Within PBEsol, BaMn2As2 (barium manganese arsenide) (I4/mmm, tetragonal) (under biaxial strain of +0.5% in the (001) plane) is found to have a net magnetic moment μ of 0.00 μB per atom.